Computed values

cotunnite HfO2, [010] axis strained uniaxially by -1% by DFT-r2SCAN → longest center-to-vertex distance in the Hf coordination polyhedron 2.540 Å, average Poisson strain 0.245 %